Computed values

HISS gives TiRhCoGa (I$\bar{4}$m2, No. 119) a density of states within about 0.4 eV of the Fermi energy of 0.229 states/eV per atom and a highest spin moment of any atom of 1.705 μ_B.
DFT (r2SCAN) predicts that Ag2CuNTe4 (P-42c) has a density of states within about 0.4 eV of the Fermi energy of 0.456 states/eV per atom and a total energy with respect to the I$\bar{4}$-ordered phase of 7.620 meV per atom.
DFT (r2SCAN) predicts that Fe$_{7}$Co$_{5}$PtNi (P4mm, No. 99) (at 20 GPa) has a density of states within about 0.4 eV of the Fermi energy of 0.648 states/eV per atom, a spin polarisation in the vicinity of the Fermi level of -62.70 % and a highest spin moment of any atom of 3.015 μ_B.
DFT (r2SCAN) predicts that MnNi$_{2}$Al$_{3}$ (P4/mmm, No. 123) has a density of states within about 0.4 eV of the Fermi energy of 0.446 states/eV per atom and a highest spin moment of any atom of 3.110 μ_B.
DFT-LDA gives CaMn2N3 (Cmcm) a density of states within about 0.4 eV of the Fermi energy of 0.595 states/eV per atom.
AM05 predicts that ZrPtGe (Pnma, No. 62) (+1% biaxial strain in the (001) plane, other dimensions held) has a density of states within about 0.4 eV of the Fermi energy of 0.310 states/eV per atom.
DFT (r2SCAN) gives Ti2Ta2CoAl7 (Imm2) (-1.5% biaxial strain in the (001) plane) a density of states within about 0.4 eV of the Fermi energy of 0.483 states/eV per atom, a spin polarisation in the vicinity of the Fermi level of -6.40 % and a highest spin moment of any atom of 1.303 μ_B.
DFT (r2SCAN) predicts that ScCu$_{7}$O$_{12}$ (Im$\bar{3}$, No. 204) (-1.5% biaxial strain in the (110) plane) has a density of states within about 0.4 eV of the Fermi energy of 0.361 states/eV per atom, a total energy per atom referenced to zero strain of 4.502 meV per atom and a mean in-plane stress σ$_{∥}$ (positive = tensile) of -5.024 GPa.